First-principles data

## Sc2NS (space group #194), neutral N antisite on the S site, 32-atom cell
PBEsol results
near-Fermi-level density of states (DOS, window half-width ≈ 0.4 eV): 0.338 states/eV per atom

## Sc4Rh2CoPd (space group #12)
PBEsol results
mean atomic volume: 16 Å³ per atom

## ordered Hf0.75Zr0.25Se1.25Te0.75 (space group #1), substitutional Ti on the Hf site (next to 4 Se and 2 Te), 1 in 6
PBEsol+DMFT results
largest persistent d-electron local moment in the paramagnet: 0.063 μB
largest instantaneous d-shell magnetic moment: 1.409 μB

## ScHfZn2 (space group #225), (110) facet, 9.3 Å film
HSE06 results
near-Fermi-level density of states (DOS, window half-width ≈ 0.2 eV): 0.617 states/eV per atom